Q: What does DFT (r2SCAN) give for hexagonal TbPtAs (P6<sub>3</sub>mc)?
A: The compression modulus is 122 GPa.